DFT results

## wurtzite gallium mononitride (P6₃mc), Li-Zn pair (Li_Ga–Zn_Ga), charge -1, spin 1, about Cs symmetry, nucleus: Ga with 4 N at 1.92 to 1.96 Å, 4.78 Å from the atom with the most spin, mean of 2 alike
r2SCAN on HSE06 geometries results
remark: the isotropic part lacks core polarization; in a test radical the isotropic part was over 25% off the all-electron value
gallium-69 contact hyperfine constant: -51.7 MHz
Ga-69 dipolar hyperfine constant A_dip (A∥ = A_iso + 2A_dip): -0.59 MHz